Calculated properties

Crystal  Symmetry  Functional  Shear modulus G [GPa]  Young's modulus E [GPa]  Poisson's ratio ν  Density [g/cm³]  Bulk modulus (K) [GPa]  Universal anisotropic index
ScPd6Zn5  Cmmm  r2SCAN meta-GGA  54.0  145  0.34  9.65  152  0.90
Y₈GeAs₃Te₄  R-3m  r²SCAN+rVV10  47.3  117  0.23  5.88  73.2  0.88